{"formula": "AgMnAuO₄", "sg": "Imma", "xc": "r2SCAN+U", "Ag 4d orbital occupancy per atom": 9.8, "mean energy of the filled silver 4d states measured from the valence band edge [eV]": -2.03, "Mn 3d orbital occupancy per atom": 4.8, "mean energy of the filled manganese 3d states measured from the valence band edge [eV]": -4.27, "Au 5d orbital occupancy per atom": 8.9, "mean energy of the filled gold 5d states measured from the valence band edge [eV]": -4.61}
{"formula": "ScHfRuRh", "sg": "P4mm", "xc": "r2SCAN", "Sc 3d orbital occupancy per atom": 1.8, "centre of gravity of the occupied Sc 3d states with respect to the Fermi energy [eV]": -2.56, "Hf 5d orbital occupancy per atom": 2.9, "centre of gravity of the occupied Hf 5d states with respect to the Fermi energy [eV]": -3.17, "Ru 4d orbital occupancy per atom": 7.4, "centre of gravity of the occupied Ru 4d states with respect to the Fermi energy [eV]": -2.60}